Simulation summary

We ran HSE on Cs1 F7 Ge2 (P2, #3) and found that its calculated minimum direct band gap is 5.71 eV.

We ran r2SCAN+rVV10 on Na2 Nb3 O9 Rb1 (P3c1, #158) and found that its mass density is 4.88 g/cm^3, its formation energy with respect to competing phases is 25 meV per atom and its cohesive energy is 6.02 eV atom⁻¹.

When Rb1 Se2 Zr1 (R-3m, #166) is calculated with r2SCAN+rVV10, from the Fermi surface, the mean plasma energy ħω_p is 3.43 eV.

When Cl6 Mn1 Tl2 V1 (Fm-3m, #225) is calculated with r2SCAN+U+rVV10, averaged at 300 K, the average hole effective mass is 4.12 m_e.

When K2PdP2 (Cmcm) is calculated with an optimally tuned hybrid (PBE-based), the tuned SR EXX fraction is 18.4 % and the Wannier spread Ω of the orbital used for tuning is 3.31 Å².

We ran r²SCAN on Ga4 P2 S1 Si1 (I-4, #82) and found that its atomic volume is 20.9 Å³ per atom.

When Cl1 N1 Si1 (Pmmn, #59) is calculated with r2SCAN+D4 (remark: without LO-TO splitting), the highest Γ-point phonon frequency is 1018 cm^-1.

We ran Boltzmann equation in PET-MAD, on a structure that the potential relaxed and DFT didn't on P2 Th1 (P21/m, #11) (temperature: 300) and found that its mean frequency-normalised phonon linewidth at 300 K from MLIP-based Boltzmann transport is 11.2 %.

We ran r2SCAN+rVV10 on Bi1 I1 S1 (P3m1, #156) and found that its calculated EP at the smallest direct gap is 1.94 eV and its calculated optical absorption edge minus bandgap is 0.11 eV.

We ran r²SCAN on Au3 Zr1 (Pmmn, #59) (element: Au) and found that its average Au 4f7/2 screening shift is -0.05 eV.

We ran r2SCAN+rVV10 on Cs2TlSbI6 (R-3) and found that its DOS effective mass of electrons mde is 0.80 m_e, its electron effective mass in the lightest direction is 0.35 m_e, its m*e along the heaviest axis is 0.42 m_e, its vertical energy gap from the conduction band edge to the next band up is 0.00 eV, its density of states effective mass of holes mdh is 0.18 m_e and its mh* along the lightest direction is 0.17 m_e.

We ran r2SCAN+rVV10 on Br6 Cd1 Cs2 Hg1 (P-3m1, #164) and found that its atomic volume is 33.9 Å³ per atom.